First-principles data

Ca2Hf7O16 (R-3), interstitial S
functional: r2SCAN
single-atom sulfur binding energy in the host: -3.58 eV
volume change on inserting one S atom: 18.2 Å³
Δμ_tot of the cell upon incorporation of a single S atom: 0.00 μB

SrLaNi8B2 (P6/mmm), sulfur interstitial (S_i)
functional: r2SCAN
single-atom sulfur binding energy in the host: 0.16 eV
volume change on inserting one S atom: 21.2 Å³
Δμ_tot of the cell upon incorporation of a single S atom: 0.00 μB

Hf3Ge (P4_2/n), sulfur interstitial (S_i)
functional: r2SCAN
single-atom sulfur binding energy in the host: 2.49 eV
volume change on inserting one S atom: 12.9 Å³
Δμ_tot of the cell upon incorporation of a single S atom: 0.00 μB

ordered Hg0.2Cd0.8S (R3m), sulfur self-interstitial (S_i)
functional: r2SCAN+rVV10
single-atom sulfur binding energy in the host: -1.34 eV
volume change on inserting one S atom: 19.2 Å³
Δμ_tot of the cell upon incorporation of a single S atom: 0.00 μB